vdW-DF predicts that NbW (space group Cmme) has a DOS within ~0.2 eV of E_F of 0.670 states/eV per atom and a mean Fermi speed of 5.879 10⁵ m/s. PET-OMAD-S (machine-learned potential) gives NbN (space group I4_1md) (remark: without LO-TO splitting) a top zone-centre optical mode of 530 cm^-1.